Computed values

When monoclinic GaInLi2Te4 [No. 6] is calculated with HSEsol, the net spin moment is 0.0 μB per atom.
When tetragonal Fe2CaSrO4 [No. 123] is calculated with r2SCAN+U+rVV10, the net spin moment is 0.0 μB per atom.
We ran PBE on tetragonal Ga3Ti5 [No. 140] and found that its net spin moment is 0.3 μB per atom.
We ran PBEsol on tetragonal SnLa2Te3 [No. 115] and found that its net spin moment is 0.0 μB per atom.
When monoclinic Cs3NiO6 [No. 12] is calculated with r2SCAN+U, the net spin moment is 0.0 μB per atom.
When triclinic Ag3K5F12 [No. 2] is calculated with r2SCAN (remark: the magnetic order is undecided), the net spin moment is 0.0 μB per atom.
When rhombohedral Al(SeO3)Br·6H2O [No. 146] is calculated with r2SCAN, the net spin moment is 0.0 μB per atom.
When hexagonal HfCo2Si [No. 194] is calculated with r2SCAN+rVV10, the net spin moment is 0.0 μB per atom.